Simulation summary

## Fe7Ni5 (#65)
r2SCAN results
magnetic moment: 1.99 μB per atom

## Pb2OSe (10-1) surface (#11)
r2SCAN results
surface energy: 0.14 J/m²

## Cd3ZnS4 (#121)
r²SCAN+rVV10 results
shear modulus: 20 GPa
Young's modulus: 54 GPa

## Sc3SbSe2 (#15)
r²SCAN+rVV10 results
formation energy: -1.59 eV per atom